Calculated properties

[r2SCAN+rVV10] V2AlC(0001) (P6_3/mmc)/Cu(100) (Fm-3m) interface, fit 4: work of separation = 4.42 J/m², shortest distance across = 2.47 Å, contact potential = 0.247 eV
[r2SCAN+rVV10 with HSE06 band edges] CdI2/SnSe2 bilayer: electron barrier from the lower sheet into the upper = 1.48 eV
[r2SCAN+rVV10] Mg2SiO4(100) (Pnma)/Cu2ZnSiS4(110) (Pmn2_1) interface: work of separation = 0.609 J/m², shortest distance across = 2.14 Å, interface dipole = -1.33 eV
[r²SCAN] Hf2InBiO8 (space group P2): calculated least direct gap = 2.01 eV
[r2SCAN+rVV10] Li2S(110) (Fm-3m)/GaN(110) (F-43m) interface: work of separation = 0.924 J/m², shortest distance across = 2.02 Å, interface dipole = -0.676 eV
[r2SCAN+rVV10] Cr(110) on a Ta2C(01−11) (anti-CdI2 structure) substrate: work of separation = 3.93 J/m², work of adhesion (at most twice the metal's surface energy) = 3.93 J/m², contact angle = 75.3 degrees, spacing = 2.15 Å
[r2SCAN+rVV10] PtS2(0001) (P-3m1)/InSe(0001) (P6_3/mmc) interface: work of separation = 0.240 J/m², shortest distance across = 3.43 Å, interface dipole = 0.0665 eV
[r2SCAN with HSE06 band edges] RhSi on BeTe(110) (remark: this method failed a lab check: a barrier's change between two contacts on one III–V crystal; this method failed a lab check: a barrier's change between two nitrides or other such compounds on Si or Ge): electron barrier = 1.85 eV, hole barrier = 0.555 eV